Calculated properties

Crystal; Space group; System; Method; Remark; Result
C-type yttrium oxide; -; O_{i}–Al_{Y} complex, charge +2, C1 symmetry, local vibrational mode: the 3rd highest of 3; HSE06 at r2SCAN's lattice; "its lab check passed, but had no case like this; may lie within the host's longitudinal optical band"; harmonic vibrational wavenumber 653 cm^-1
α-cristobalite SiO2(101) with 4.9 single silanols per nm²; -; "band of the rock of CH3 bonded to Si (mixed with the antisymmetric Si-C stretch of CH3 bonded to Si; motion of the slab's own bonds; the 3rd highest in wavenumber of 3 such; 2 modes per cell) at the reacting site before the step O-SiMe3* + SiH(NMe2)3 → O-SiH(NMe2)2* + SiMe3(NMe2) (earlier: SiMe3(NMe2) binds at O-H and loses NMe2 as HNMe2), 1.6 nm² cell"; GGA-PBEsol; "such values missed their lab check in r2SCAN+rVV10; less sure, as it couples to atoms that were held"; intensity-weighted harmonic frequency ΣI_iω_i/ΣI_i 641 cm^-1
Si(110) slab with H atoms on the remaining surface sites; -; band of the Si-H stretch of SiH bonded to three Si (2 modes per cell) at the reacting site after the step SiHCl3(g) → SiHCl2* + Cl* (at two bonded surface atoms (bare Ge and bare Ge)), cell covering 1.3 square nanometres; r2SCAN+rVV10; the product may have lower forms; "intensity-weighted harmonic frequency ΣI_iω_i/ΣI_i 2186 cm^-1; anharmonic frequency (Morse estimate) 2109 cm^-1; harmonic wavenumber with deuterium substituted for hydrogen 1572 cm^-1"
β-Si3N4(0001) surface terminated with 6.0 NH2 and 6.0 NH per nm²; -; band of the Si-N stretch of NH2 bonded to Hf and Si (one mode per cell) at the reacting site after the step N-H* + Hf(NEtMe)4 → N-Hf(NEtMe)3* + HNEtMe, cell covering 1.5 square nanometres; r2SCAN+rVV10; "such values missed their lab check in r2SCAN+rVV10; the product may have lower forms"; "ω_harm 797 cm^-1; harmonic wavenumber with deuterium substituted for hydrogen 773 cm^-1"
α-quartz germanium dioxide; P3_121; B_{Ge} defect, charge -1, C2 symmetry, local vibrational mode: the highest of 4, in a phonon gap; HSE06 at r2SCAN's lattice; its lab check passed, but had no case like this; harmonic vibrational wavenumber 818 cm^-1
hydroxylated α-Al2O3(0001), with 15.3 bridging OH per nm²; -; "band of the bend of OH bonded to two Al (the highest in wavenumber of 3 such; one mode per cell) at the reacting site after the step O-H* + O-MoF5* → (O)2MoF4* + HF (earlier: MoF6 binds at O-H and loses F as HF), 1.4 nm² cell"; rev-vdW-DF2; "such values missed their lab check in r2SCAN+rVV10; the product may have lower forms"; ω_harm 1045 cm^-1
Ge(111), with one H on each top Ge atom; -; "band of the Ge-Si stretch of Si bonded to three C and Ge (mixed with the skeletal bend at Si bonded to three C and Ge; one mode per cell) at the reacting site after the step Ge-H* + SiMe3(NMe2) → Ge-SiMe3* + HNMe2, 1.2 nm² cell"; GGA-PBEsol; the product may have lower forms; ω_harm 318 cm^-1
zinc-blende gallium arsenide; -; Li_{i}–C_{As} complex, charge 0, C3v symmetry, local vibrational mode: the 3rd highest of 4, 2-fold degenerate; HSE06 at r2SCAN's lattice; -; ω_harm (64-site cell, 1 k-point) 421 cm^-1
hafnium silicate; I4_1/amd; V_{O}–B_{Si} complex, charge 0, Cs symmetry, local vibrational mode: the 2nd highest of 2; HSE06 at r2SCAN's lattice; "its lab check passed, but had no case like this; may lie within the host's longitudinal optical band"; harmonic vibrational wavenumber 1155 cm^-1
bare W(110); -; "band of the antisymmetric W-C stretch of C bonded to O and three W (mixed with the skeletal bend at C bonded to O and three W; the lower in wavenumber of 2 such; one mode per cell) at the reacting site after the step Mo(CO)6 → Mo(CO)5* + CO*, 1.1 nm² cell"; r2SCAN+rVV10; "such values missed their lab check in r2SCAN+rVV10; the product may have lower forms"; ω_harm 359 cm^-1
wurtzite gallium nitride; -; V_{N}–Be_{Ga} complex, charge 0, C3v symmetry, local vibrational mode: the highest of 3, 2-fold degenerate; PBEsol at r2SCAN's lattice; may lie within the host's longitudinal optical band; harmonic vibrational wavenumber 776 cm^-1
Mo(110), with half a layer of O in threefold hollows (2×1); -; "band of the bend of OH bonded to three Mo (mixed with the Mo-O stretch of OH bonded to three Mo; the lower in wavenumber of 2 such; one mode per cell) at the reacting site after the step H2O → OH* + H* (H2O dissociates at a bond to H), 1.1 nm² cell"; GGA-PBEsol; "such values missed their lab check in r2SCAN+rVV10; the product may have lower forms"; ω_harm 587 cm^-1
bare iridium (111) substrate; -; "band of the bend of IrH bonded to 9 Ir (the lower in wavenumber of 2 such; one mode per cell) at the reacting site after the step Pt(MeCp)Me3 → C9H15Pt* + H* (Pt(MeCp)Me3 dissociates at a C-H bond of the ring's methyl), cell covering 1.0 square nanometres"; rev-vdW-DF2; "such values missed their lab check in r2SCAN+rVV10; the product may have lower forms"; ω_harm 391 cm^-1
zinc-blende gallium phosphide; F-43m; O_{P}–O_{P} complex, charge -2, C1 symmetry, local vibrational mode: the 2nd highest of 5, shared by the defect's O and O; RPBE at r2SCAN's lattice; the cell may be too small; ω_harm (64-site cell, 1 k-point) 489 cm^-1
OH-terminated amorphous InGaZnO4 (6.9 OH nm⁻²); -; "band of the bend of OH bonded to two Zn (the lower in wavenumber of 2 such; one mode per cell) at the reacting site after the step O-AlCl2* + H2O → O-AlCl(OH)* + HCl (earlier: AlCl3 monomer binds at O-H and loses Cl as HCl), cell covering 1.2 square nanometres"; rev-vdW-DF2; "such values missed their lab check in r2SCAN+rVV10; one small patch, and a learned potential made the glass; the product may have lower forms"; ω_harm 627 cm^-1
molybdenite (molybdenum disulfide); P6_3/mmc; Se_{S}–C_{S} complex, 2H polytype, at the measured lattice, charge 0, C3v symmetry, local vibrational mode: the 2nd highest of 3; r²SCAN; -; "harmonic vibrational wavenumber 594 cm^-1; harmonic frequency with ¹³C substituted for ¹²C at the defect C atom 575 cm^-1"